Simulation summary

* o-hafnia (Pca2_1), pair made of a Sr-for-Hf substitution and a vacancy on the O sublattice (Sr(Hf)–V(O)), charge +1, spin 1/2, on the O site with 3 Hf at a mean 2.10 Å, about C1 symmetry, nucleus: Sr with 7 O at 2.30 to 2.72 Å, part of the defect, 2.67 Å from the atom with the most spin: PBEsol on HSE06 geometries (remark: this charge is never the stable one; the electron may be partly the host's own; the isotropic part lacks core polarization) isotropic ⁸⁷Sr hyperfine coupling a -0.41 MHz, axial ⁸⁷Sr hyperfine coupling b (A∥ = a + 2b) -1.51 MHz
* hexagonal La2O3 (P-3m1), Ge on La's site next to interstitial O, charge -1, C1 but nearly Cs symmetry, local vibrational mode: the 2nd highest of 5, mostly of atoms other than the defect's O: r²SCAN (remark: its lab check passed, but had no case like this; the structure may be metastable in r2SCAN; the structure changed as it relaxed) harmonic wavenumber 673 cm-1
* amorphous In-Ga-Zn oxide (In:Ga:Zn = 4:1:1), O atom (bonded to 4 In; to 3 In without the defect; 3.08 Å from the defect) at an O vacancy holding one H (charge +1; as H on metal; the missing O was bonded to 3 In; nearest metals In at 2.1 Å, In at 2.2 Å, In at 2.9 Å, In at 3.7 Å and In at 3.7 Å): LAK on r2SCAN geometries (remark: such values missed their lab check; a learned potential made the glass) quadrupole coupling C_Q of ¹⁷O -2.15 MHz
* monoclinic ZrO2 (P21/c), Pt on Zr's site, net spin 0 μB at charge 0 and 1 μB at charge -1: HSE (remark: one charge is never the lowest (negative U); from an extrapolated curve; such barriers missed their lab check, and real ones can be far lower) classical capture barrier from the configuration-coordinate curves (electron capture at charge 0) 0.08 eV